crystal; theory; remark; harmonic Gibbs free energy of adsorption at 10 Pa and 200 °C [eV]; harmonic Gibbs free energy of adsorption at 10 Pa and 300 °C [eV]; harmonic Gibbs free energy of adsorption at 10 Pa and 400 °C [eV]
cyclo-CH₂CH₂CH₂CH₂CHCH adsorbed on the N/Ti-terminated TiN(100) surface; optB88-vdW//rev-vdW-DF2; the same calculation in rev-vdW-DF2 missed its lab check on binding energies; 0.42; 0.66; 0.90